Computed values

When a threefold-coordinated Si atom with one dangling bond and three Si neighbours, near the interface between Al2O3 and Si(001) (0.6 Å into the Si from interface 2, the lower (001) face of Si against Al2O3, Fermi level at the VBM of Si, against H2 molecules) is calculated with HISS (remark: one site in one model; not checked against measurements), the formation energy from the H-passivated site (charge +1) is 1.14 eV, the formation energy from the H-passivated site (charge 0) is 1.27 eV and the formation energy from the H-passivated site (charge -1) is 2.37 eV.

We ran ωB97M-V/SMD//B3LYP-D4 on the aqueous cleavage of the Si-O bond of Si(OH)3-OSiH3 (a cluster model of SiO2) by H2O2 (keeping its O-O bond) (3 further explicit waters, etchant at 1 mol/L, associative path) (remark: this method missed its lab check) and found that its gas-phase electronic part of the Gibbs energy barrier at 25 °C is -27.7 kJ/mol, its continuum solvation part of the Gibbs energy barrier at 25 °C is 58.8 kJ/mol, its zero-point part of the Gibbs energy barrier at 25 °C is 4.6 kJ/mol, its thermal enthalpy part of the Gibbs energy barrier at 25 °C is -0.8 kJ/mol and its entropic (-TΔS) part of the Gibbs energy barrier at 25 °C is 55.0 kJ/mol.

When an O atom (bonded to Mo, and to Ge of the surface) of intact adsorbed MoO2Cl2 on clean (100) surface of germanium with p(2×2) ordering of buckled dimers (surface coverage 0.78 nm⁻²) is calculated with PBEsol ΔSCF on r2SCAN+rVV10 geometries (remark: its lab check passed, but had no case like this; less sure, as electrons probably drifted into a level that the hole pulls down), the core-level O 1s binding energy (from the vacuum level of the adsorbate-free surface, calibrated to one measured line) is 535.72 eV.

When polar orthorhombic (Pca21) ZrO2 with Y on 3.12% of the cation sites and Ta on 3.12% of the cation sites (relaxed lattice parameters and positions (zero stress), one Zr30YTaO64 SQS, no configurational averaging) is calculated with PBEsol (remark: not checked against measurements), the Hill bulk modulus is 205 GPa and the Hill shear modulus is 102 GPa.

We ran optB88-vdW//rev-vdW-DF2 on the reaction SiH3SiH2SiH2* → SiH2SiH2* + SiH3* on Si-terminated NbSi2(10-12) (remark: the same calculation in rev-vdW-DF2 missed its lab check) and found that its activation barrier from the adsorbed reactant is 0.40 eV.

We ran HSE06 + one-dimensional multiphonon theory on a vacancy of O next to interstitial H in InGaZnO4 (P2/m) (with its cations ordered, on the O site with 1 Ga + 3 In neighbours at a mean 2.15 Å, net spin 0 μB at charge +3 and 1 μB at charge +2, in a metastable form at charge +2) (remark: one charge is never the lowest (negative U); the pair isn't bound at some charges; an unsure charge correction; from an extrapolated curve; near or past the s-wave limit, so it only shows fast capture; such values missed their lab check badly, and real capture can be far faster) and found that its direct multiphonon capture cross-section at 300 K (electron capture at charge +3) is 4.9e-12 cm², its direct multiphonon capture cross-section at 150 K (electron capture at charge +3) is 7.8e-12 cm², its direct multiphonon capture cross-section at 450 K (electron capture at charge +3) is 3.6e-12 cm², its direct multiphonon capture coefficient at 300 K (electron capture at charge +3) is 0.00011 cm³/s and its activation energy of the capture cross-section near 300 K (electron capture at charge +3) is -0.02 eV.

We ran r2SCAN on vacancy-mediated tungsten diffusion in cubic ZrN (Fm-3m, no. 225) (substituting for Zr, as a complex with a vacant Zr site) (remark: not checked against measurements; activation energies built on it missed their lab check) and found that its migration barrier (in all three dimensions) is 3.88 eV and its top of the highest hop in which the guest moves (above the lowest guest-vacancy pair) is 3.88 eV.

We ran r2SCAN-D4/SMD//B3LYP-D4 on H2O + GeF(OH)2(SiH3) → GeF(OH)3 + SiH4 (in water) (undissociated solutes at 1 mol L⁻¹ in pure water, no explicit solvent molecules) (remark: checked against only a few measurements) and found that its Gibbs energy of reaction at 25 °C is -20.4 kJ/mol.

When interstitial H near the a-HfO2/a-In3GaZn2O8 interface (3.0 Å inside a-In3GaZn2O8 from interface 1, coordinated by 1 O (q = +1) or by 1 Ga and 1 In (q = -1)) is calculated with HSE06 (remark: one site in one model; this method missed its lab check), the effective correlation energy U (charge 0) is -3.81 eV.

We ran B2GP-PLYP-D3(BJ)//ωB97X-D3(BJ) on gaseous LaO(OH) (name: hydroxooxolanthanum) (remark: not checked against measurements) and found that its vertical ionization energy is 8.60 eV, its adiabatic ionization energy is 8.22 eV, its vertical electron affinity is 0.64 eV, its adiabatic electron affinity is 0.66 eV and its anion vertical detachment energy is 0.74 eV.

When the reaction Si(NCO)4 → Si(NCO)3* + NCO* on pristine Mo(110) (1.12 nm² supercell) is calculated with optB88-vdW//r2SCAN+rVV10 (remark: not checked against measurements), the reaction energy (from the separated reactants to the adsorbed products) is -4.23 eV.

When Ta(NMe2)5 adsorbed on Si(100)-(2×1), with one F on each dimer atom (molecularly adsorbed at 0.85 per nm²) is calculated with r2SCAN+rVV10 (remark: at best metastable, as a reacted form is lower in r2SCAN+rVV10), the deformation energy of the surface is 2.55 eV, the deformation energy of the adsorbate is 1.63 eV, the interaction energy of the deformed adsorbate and surface is -5.13 eV and the nonlocal dispersion term of the adsorption energy is -0.93 eV.

We ran rev-vdW-DF2 on a layer of O adatoms on the Si-terminated C49-TiSi2(021) surface (a < c < b setting) (surface cell area 1.36 nm²) (remark: not checked against measurements; the surface itself rearranges; lies above a mixture of thinner and denser layers in rev-vdW-DF2; may be far too high, as forms that rebuild the surface were set aside) and found that its mean formation energy per adsorbate (13.3 per nm², against O2(g)) is -3.65 eV.

When an O atom (bonded to 2 In, 1 Ga and 1 Zn; 2.82 Å from the defect) at an O vacancy holding one H (charge +1; as H on metal; the missing O was bonded to 1 In, 1 Ga and 1 Zn; nearest metals Ga at 1.6 Å, In at 2.1 Å, Zn at 2.4 Å, Zn at 3.2 Å and Zn at 3.3 Å) in amorphous In-Ga-Zn-O (In:Ga:Zn = 1:1:2) is calculated with r2SCAN (remark: not checked against measurements; a learned potential made the glass; without the cell's charged background, about 0.2 eV higher per unit of positive charge; with the core hole its sign may differ), the initial-state O 1s binding-energy shift (relative to its element's mean in the defect-free film) is 0.43 eV and the initial-state O 1s binding-energy shift (relative to the same atom without the defect) is 0.17 eV.

When the reaction [C6H17N2Si]* + Ta(NMe2)5 → NMe2* + [C6H17N2Si]Ta(NMe2)4* (Ta(NMe2)5 = pentakis(dimethylamido)tantalum) at a full inhibitor layer of bis(dimethylamino)dimethylsilane (bound by SiMe2(NMe2)2 → SiC6H17N2* + ½ H2; 1.9 per nm²), less one molecule per cell, on bare Ru(0001) (1.57 nm² cell) is calculated with r2SCAN+rVV10 (remark: not checked against measurements; a structure isn't fully relaxed; from a constrained structure, not a true saddle), the transition-state energy (relative to the separated reactants) is 1.98 eV and the activation barrier (from the adsorbed state) is 3.23 eV.

We ran transition-state theory on RPBE-D3(0) on r2SCAN+rVV10 geometries on one xenon atom on defect-free free-standing hexagonal bilayer SiO2 (remark: not checked against measurements; rough, by a factor of ten or more; no tunnelling) and found that its log10 of the rate of crossing the barrier through the sheet in s⁻¹ (per opening, from the gas at 1 bar, 25 °C) is -55.0 and its log10 of the rate of crossing the barrier through the sheet in s⁻¹ (per opening, from the gas at 1 bar, 400 °C) is -21.3.